Computed values

Compound; Space group; Case; Theory; Remark; Result
AgPd3; Cmmm; Zn substituting for Pd (next to 4 Ag and 8 Pd), 1-in-27 replacement; PBEsol; -; substitution energy -1.20 eV
GaPtMg2O6; R3; -; r2SCAN; -; "lattice parameter a 5.104 Å; unit-cell edge length c 13.56 Å"
GaSn2CuO4; C2/m; -; r2SCAN; -; orientationally averaged effective hole mass (harmonic average) 1.054 mₑ
Hg5SeTe4 (100); I-4; d_slab = 10.2 Å; HSE06; -; calculated Eg (direct) 1.936 eV
Zn2Al7; P-31m; Ni substituting for Zn, 1 in 6; r2SCAN; doubtful; DOS within ~0.4 eV of EF 0.336 states/eV per atom
AlGa2NP2; I-4m2; -; r2SCAN+D3(BJ); -; E_f -0.44 eV/atom
FeNi5; Amm2; neutral Fe vacancy, 36-atom cell; r2SCAN; -; "DOS within ~0.4 eV of EF 1.026 states/eV per atom; spin polarisation near the Fermi level -70.97 %; total magnetic moment per cell 35.92 μB; largest local spin magnetic moment μ_spin 3.178 μB"
Cu2Ni3Ru2; R-3m; -; MACE-MPA-0 (machine-learned potential); -; "arithmetic mean of the Voigt and Reuss shear moduli 96.25 GPa; aggregate Young's modulus Y (VRH) 250.2 GPa; stiffness matrix element C11 375.4 GPa; stiffness matrix element C12 153.0 GPa; stiffness matrix element C13 121.2 GPa; stiffness matrix element C33 338.3 GPa"
Sm2CN2O2 (11-20); P-3m1; d_slab = 9.5 Å; PBEsol; -; WF 3.71 eV
SnAu8; I4/mmm; -; PBEsol+D3(BJ); -; DOS within ~0.4 eV of EF 0.336 states/eV per atom
TiSi3O8; Immm; -; DD-RSH-CAM; -; calculated energy gap 5.25 eV
Cr3Si-type Mo3Si; -; Rh substituting for Mo, 1-in-24 replacement; HSEsol; -; DOS within ~0.4 eV of EF 0.411 states/eV per atom
Fe2Nb2Sc2Si3Ge; Cm; -; r2SCAN; -; "mean nearest-neighbour (NN) distance of silicon for a coordination number of 9 2.644 Å; mean nearest-neighbour (NN) distance of germanium for a coordination number of 9 2.573 Å"
trigonal InNa3Cl6; -; -; r2SCAN; -; E_f -1.83 eV/atom
Sc4CSn2; I4/mmm; (001) surface, 14.8 Å film; r2SCAN; -; ionization potential (IP) 3.70 eV
CuRh3Y2; R-3m; neutral Rh monovacancy, simulation box of 24 atoms; r2SCAN+rVV10; -; DOS within ~0.4 eV of EF 0.677 states/eV per atom
Al4NiCoIr2; P4/mmm; -; r2SCAN+rVV10; -; "DOS within ~0.4 eV of EF 0.295 states/eV per atom; spin polarisation near the Fermi level 20.70 %; largest local spin magnetic moment μ_spin 1.046 μB"
Sn3In3Au3Pd; P3m1; neutral Au on the In site (next to 4 Au, 3 In and 3 Sn), vs. pure elements, 30 atoms/cell; PBEsol; doubtful; energy of formation 0.36 eV
GaInP2; R3m; neutral P monovacancy (site 7 of 8), simulation box of 48 atoms; r2SCAN; -; "avg. 1NN radial relaxation around the defect (+ outward, − inward) -0.111 Å; largest displacement magnitude among host-lattice atoms 0.699 Å"
PdAg3; Pmmn; -; optB86b-vdW; doubtful: it includes the strain energy of another functional's geometry; E_f -0.05 eV/atom
SnAl2Zn3Zr2; F222; -; PBEsol; -; DOS within ~0.4 eV of EF 0.258 states/eV per atom
Ga2In3Te5; C2/m; -; EV93; -; DOS within ~0.2 eV of EF 0.391 states/eV per atom
Y3Ir2NiAl3; P-62m; (10-10) surface, 6.0 Å film; r2SCAN; -; WF 3.14 eV
CuAu5; P-62m; Ag substituting for Au (next to 9 Au and 3 Cu), 1-in-30 replacement; HSE06; -; substitution energy -0.07 eV
Sc4PS4; I4/m; (110) surface, 17.3 Å film; HSE06; -; DOS within ~0.2 eV of EF 0.254 states/eV per atom
Sr6TiO8; Fm-3m; Sc substituting for Sr, 1 in 12; vdW-DF-cx; doubtful; "total magnetic moment per cell 0.139 μB; largest local spin magnetic moment μ_spin 0.073 μB"
α′-Ga2S3; Cc; Bi substituting for S (site 2 of 3), 1-in-18 replacement; PBEsol; doubtful; substitution energy 1.98 eV
AlTiZrSc (100); P4/nmm; d_slab = 4.2 Å; HSE06; -; DOS within ~0.2 eV of EF 0.911 states/eV per atom
AlNaSe2 (001); C2/m; d_slab = 16.9 Å; HISS; -; ionization potential (IP) 7.21 eV
ScLiI4; C2/m; -; MS2; -; calculated Eg (direct) 1.966 eV
Zn5Sc6Si; Cmmm; -; r2SCAN+D3(BJ); -; DOS within ~0.4 eV of EF 0.632 states/eV per atom
FeCuSb; -; (11-20) slab, approx. thickness 8 Å, Ag instead of the outermost Cu; r2SCAN; doubtful; WF 4.41 eV